First-principles data

Task: estimate the r2SCAN+rVV10 result for neutral antisite Ga on the Cu sublattice in tetragonal Sc<sub>2</sub>CuGa<sub>2</sub> (P4/mbm) (30-atom supercell).
Answer: D(E) averaged from about 0.4 eV below to about 0.4 eV above E<sub>F</sub> 0.522 states/eV per atom

Task: estimate the HSE06 hybrid DFT result for RhPd2Cu5 (I4/mmm).
Answer: D(E) averaged from about 0.4 eV below to about 0.4 eV above E<sub>F</sub> 0.450 states/eV per atom

Q: What does DFT (PBEsol) give for triclinic Ba<sub>3</sub>CaRu<sub>2</sub>O<sub>8</sub>Cl (P1) (distant pair)?
A: The D(E) averaged from about 0.4 eV below to about 0.4 eV above E<sub>F</sub> is 0.580 states/eV per atom and the pair binding energy (negative = bound) is -0.131 eV.

Q: What does r2SCAN+SOC give for the neutral La self-interstitial in monoclinic La<sub>4</sub>InGe (P2<sub>1</sub>/m) (24-atom supercell)?
A: The D(E) averaged from about 0.4 eV below to about 0.4 eV above E<sub>F</sub> is 0.984 states/eV per atom.

Q: What does optPBE-vdW give for monoclinic ZrMoSe<sub>4</sub> (Cm)?
A: The D(E) averaged from about 0.4 eV below to about 0.4 eV above E<sub>F</sub> is 0.364 states/eV per atom.

Q: What does HSE06 hybrid DFT give for tetragonal Ca<sub>2</sub>TiPt<sub>3</sub>Si<sub>4</sub> (P-4m2)?
A: The D(E) averaged from about 0.4 eV below to about 0.4 eV above E<sub>F</sub> is 0.374 states/eV per atom.

Q: What does SCAN+rVV10 give for the neutral Sb self-interstitial in hexagonal Nb<sub>4</sub>GeC<sub>2</sub>Sb (P-6m2) (32-atom supercell)?
A: The D(E) averaged from about 0.4 eV below to about 0.4 eV above E<sub>F</sub> is 0.442 states/eV per atom.

Task: estimate the HSE06 hybrid DFT result for monoclinic BaCoGa<sub>2</sub> (P2<sub>1</sub>/m).
Answer: D(E) averaged from about 0.4 eV below to about 0.4 eV above E<sub>F</sub> 0.539 states/eV per atom